Calculations on TaRu3 in Pm-3m with GGA-PBE yield a DOS near E$_{F}$ (about ±0.2 eV) of 1.088 states/eV per atom and a mean Fermi speed of 4.923 10⁵ m/s.
Calculations on the (001) surface of TiGeSi in C2/c (8.6 Å film) with r2SCAN+rVV10 yield a DOS near E$_{F}$ (about ±0.2 eV) of 0.801 states/eV per atom.
Calculations on GeSSe in P21/m with r2SCAN+D3(BJ) (remark: doubtful) yield a DOS near E$_{F}$ (about ±0.2 eV) of 0.053 states/eV per atom.
With GGA-PBE, we obtain for MoP in P$\bar{6}$m2 a DOS near E$_{F}$ (about ±0.2 eV) of 0.405 states/eV per atom and a mean Fermi speed of 6.025 10⁵ m/s.
With GGA-PBEsol, we obtain for the ReRu(10$\bar{1}$0) surface in R$\bar{3}$m (5.5-Å-thick slab) a DOS near E$_{F}$ (about ±0.2 eV) of 1.193 states/eV per atom.
Calculations on PtSeTe in P3m1 with r²SCAN yield a DOS near E$_{F}$ (about ±0.2 eV) of 0.293 states/eV per atom and a mean Fermi speed of 5.077 10⁵ m/s.
With GGA-PBE, we obtain for the antifluorite Ir$_{2}$P(111) surface (9.7-Å-thick slab) a DOS near E$_{F}$ (about ±0.2 eV) of 0.335 states/eV per atom.
Calculations on TiOBr in Pmmn with r²SCAN yield a DOS near E$_{F}$ (about ±0.2 eV) of 0.516 states/eV per atom.